With r2SCAN+rVV10, we obtain for CsMo3S3 [P63/m] a density of 5.25 g/cm3, an energy above the convex hull of competing phases of -64 meV/atom and a cohesive energy of 4.97 eV atom⁻¹.